compound; symmetry; method; ΔH_f [eV atom⁻¹]
La2Ga2IBr; P3m1; r²SCAN+rVV10; -1.41
spodiosite-type Ca2(AsO4)Cl; -; DFT (r2SCAN); -2.59
Ca2TeBr2; P-3m1; r²SCAN+rVV10; -2.14
C16H11N3PtS4; P-1; r²SCAN+rVV10; 0.10
MnAu3Zn; No. 11; DFT (r2SCAN); -0.25
BaIrZn2Ge; No. 123; DFT (r2SCAN); -0.44
FrHg3F7; No. 12; DFT (r2SCAN); -1.80
MnV2Te4; No. 227; r²SCAN+rVV10; -0.51